Within HSE06+D3(BJ), Se5TaTeZr2 (Cm) is found to have a formation energy of -1.21 eV/atom. CoSc5 (C2/m) was studied in r2SCAN, where its formation energy equals -0.07 eV/atom. Al2Te5 (Cmc21) was studied in SCAN (remark: doubtful: it includes the strain energy of another functional's geometry), where its formation energy equals -0.37 eV/atom. Within r2SCAN, Ag2CuPS4 (I-4) is found to have a formation energy of -0.31 eV/atom. BNi6Y2 (Fm-3m) was studied in r2SCAN, where its formation energy equals -0.36 eV/atom. Within rMS-RPBEl, STe3Ti2 (Pm) (remark: doubtful: it includes the strain energy of another functional's geometry) is found to have a formation energy of -0.86 eV/atom. Within LDA, LiPbYb (P-6m2) (remark: doubtful: it includes the strain energy of another functional's geometry) is found to have a formation energy of -0.51 eV/atom. A sheet of WReS4 (P-1) (1 layer) was studied in r2SCAN (remark: doubtful: it includes the strain energy of another functional's geometry), where its formation energy equals -0.69 eV/atom. Within HSE06, Al5MnPd4 (P4/mmm) (remark: doubtful: it includes the strain energy of another functional's geometry) is found to have a formation energy of -0.81 eV/atom. S3SeSi8 (Cm) was studied in r2SCAN+rVV10, where its formation energy equals -0.28 eV/atom. Within r2SCAN, PbSe2Sn2Te (P3m1) is found to have a formation energy of -0.44 eV/atom. A freestanding sheet of NiSe (P-3m1) (1-layer slab) was studied in HSE06 (remark: doubtful: it includes the strain energy of another functional's geometry), where its formation energy equals -0.19 eV/atom.